the reaction Mo((CH3)3CN)2(N(CH3)2)2(NH)* → Mo((CH3)3CN)2(N(CH3)2)2* + NH* on Mo/N-terminated β-Mo2N(001) by RPBE//rev-vdW-DF2 → activation barrier from the adsorbed reactant 0.48 eV
bare CoSi2(111), ending in a Si-Co-Si trilayer, surface Co atom (bonded to 7 Si, and to Cl of the adsorbate; 0.5 Å below the adsorbate-free surface's top heavy atom) beside reacted SiHCl3 (split into Cl2Si (on Co and Si), H (on Si) and Cl (on Co and Si)), coverage 0.91 per nm² by RPBE ΔSCF on r2SCAN+rVV10 geometries (remark: its lab check passed, but had no case like this; other products may be lower) → core-level Co 2p3/2 binding-energy shift (relative to the substrate's own line) -0.30 eV
alpha-alumina (R-3c, rhombohedral), Ir(Al), net spin moment: 1 μB for charge +1, 0 μB for charge 0 by HISS + one-dimensional multiphonon theory with HSE06 coupling (remark: such values missed their lab check badly, and real capture can be far faster) → direct multiphonon capture cross-section at 300 K (hole capture at charge 0) 7.3e-21 cm²
gaseous MoHCp2 by ωB97X-D3(BJ) → dipole moment 0.87 D
an O vacancy holding one H in amorphous Ga-Zn oxide (Ga:Zn = 2:1) by HISS (remark: a learned potential made the glass; not checked against measurements) → standard deviation over sites of the lowest single-hop barrier (charge +1, from H on metal to a hydroxyl) 0.37 eV, standard deviation over sites of the lowest single-hop barrier (charge +1, H moves among the metals) 0.70 eV
amorphous In2O3 (a-In2O3), O atom (bonded to 5 In at 2.25 to 2.44 Å), no defects, quench #3 by r2SCAN with semicore states (remark: such values missed their lab check; a learned potential made the glass) → quadrupole coupling C_Q of ¹⁷O 2.69 MHz
the gas-phase dissociative electron attachment e⁻ + SnH2(NMe2)2 → SnH(NMe2)2 + H⁻ by ωB97M-V//ωB97X-D3(BJ) (remark: not checked against measurements) → thermochemical threshold energy at 0 K 2.22 eV
Cu2GeS3 (Imm2), r2SCAN structure, axes a < c < b by DFT-PBEsol (remark: its Fermi surface is small, so slight doping could change this greatly; it has a gap, or nearly one, in some functional, so may be no metal) → mean Fermi velocity 2.82 ×10⁵ m/s
amorphous InGaZnO4 (a-InGaZnO4), In atom (bonded to 5 O and 1 H; to 6 O without the defect; 2.18 Å from the defect) at an O vacancy holding one H (charge +1; as H on metal; the missing O was bonded to 3 In and 1 Ga; nearest metals In at 2.1 Å, In at 2.2 Å, Ga at 2.3 Å, In at 2.3 Å and Ga at 3.3 Å) by HSE06 on r2SCAN geometries (remark: such values missed their lab check, which had only other elements; a learned potential made the glass) → quadrupole coupling C_Q of ¹¹⁵In -121 MHz
Y5Pd2In4 (Pbam), r2SCAN structure, axes c < a < b by DFT (r2SCAN) → ballistic conductance per area (across the (001) plane) 0.400 ×10¹⁵ S/m², ballistic conductance per area (across the (100) plane) 0.264 ×10¹⁵ S/m², ballistic conductance per area (across the (010) plane) 0.193 ×10¹⁵ S/m², ballistic conductance per area (across the (110) plane) 0.256 ×10¹⁵ S/m², ballistic conductance per area (across the (101) plane) 0.400 ×10¹⁵ S/m², ballistic conductance per area (across the (011) plane) 0.398 ×10¹⁵ S/m²
clean (111) surface of copper, reaction HfCpCl3 → Hf(C5H5)Cl2* + Cl* (HfCpCl3 = trichloro(cyclopentadienyl)hafnium) at a full inhibitor layer of aniline (bound by aniline → C6H6N* + ½ H2; 5.4 per nm²), less one molecule per cell,, 1.48 nm² supercell, gas pressure 10 Pa by transition-state theory on r2SCAN+rVV10 (remark: not checked against measurements; the product can fall back, so it assumes a further step that takes 1 s; with estimated vibrations) → log10 of the net rate per site in s⁻¹, ignoring competing reactions (150 °C) -20.0, log10 of the net rate per site in s⁻¹, ignoring competing reactions (250 °C) -16.5, log10 of the net rate per site in s⁻¹, ignoring competing reactions (350 °C) -15.0
β-silicon nitride, C(N)-O(i) pair, charge +1, Cs symmetry, local vibrational mode: the 2nd highest of 2, in a phonon gap by HSE06 at r2SCAN's lattice (remark: its lab check passed, but had no case like this) → harmonic wavenumber 811 cm-1
elementary step Ti(NH2)F2* → Ti(NH2)F* + F* at the N/Ti-terminated (100) surface of TiN by rev-vdW-DF2 (remark: this method puts whole depositions too far uphill) → reaction energy (each species adsorbed separately) 0.62 eV
SiH3Cl on Si-terminated hexagonal MoSi2(10-11) by detailed balance with unit sticking on rev-vdW-DF2 (remark: this method missed its lab check on binding energies) → log10 of the desorption rate constant in s⁻¹ (200 °C) 11.8, log10 of the desorption rate constant in s⁻¹ (300 °C) 12.2, log10 of the desorption rate constant in s⁻¹ (400 °C) 12.5
Ruddlesden-Popper Ca2HfO4, stress-free, space group Pbca, the ideal Ruddlesden-Popper cell's axes a ≤ b by DFT (LDA) (remark: this method missed its lab check) → lattice constant a 3.982 Å, lattice constant b 3.982 Å, lattice constant c 11.623 Å, volume per formula unit 92.14 Å³
HfO2:Sc (Pca2₁, 6.25% cation-site substitution, 1.56% of O sites vacant for charge balance), Hf30Sc2O63 SQS (one configuration), (001) film, in-plane strain 0% biaxial, single domain, long axis labelled 1, polarization axis labelled 3 with its sense taken from the fluorite parent by r2SCAN+rVV10 (remark: not checked against measurements) → elastic constant C11 397 GPa, elastic constant C22 405 GPa, elastic constant C33 405 GPa, elastic constant C23 133 GPa, elastic constant C13 119 GPa, elastic constant C12 155 GPa